Calculated properties

* trigonal NaCuMnSe₂ in P3m1, #156: DFT-r2SCAN bulk modulus B0 42 GPa
* monoclinic Fe₃Mo₂F₁₅ in C2/m, #12: r²SCAN+U bulk modulus B0 46 GPa
* schafarzikite-type CoAs₂O₄: r²SCAN+U bulk modulus B0 66 GPa
* hexagonal Cr₃Fe₃Ga₂B in P-62m, #189: DFT-r2SCAN bulk modulus B0 127 GPa
* orthorhombic NaCaSb in Pnma, #62: DFT-r2SCAN bulk modulus B0 23 GPa
* Li2Ti3VN6 in Pm: DFT-r2SCAN bulk modulus B0 142 GPa
* trigonal Na₃Sc₂TiSe₆ in P-3m1, #164: DFT-r2SCAN bulk modulus B0 49 GPa
* monoclinic CuAl₂O₄ in C2/m, #12: r²SCAN+U+rVV10 bulk modulus B0 99 GPa
* orthorhombic KSrNbMoO₆ in Fddd, #70: DFT-r2SCAN bulk modulus B0 189 GPa
* tetragonal Y₃Fe₄Rh₂Ge₂Si₄ in I4/mmm, #139: DFT-r2SCAN bulk modulus B0 131 GPa
* rhombohedral PbHgO₃ in R-3c, #167: DFT-r2SCAN bulk modulus B0 134 GPa
* triclinic ordered NiCoSe₀.₅S₃.₅ in P1, #1: DFT-r2SCAN bulk modulus B0 100 GPa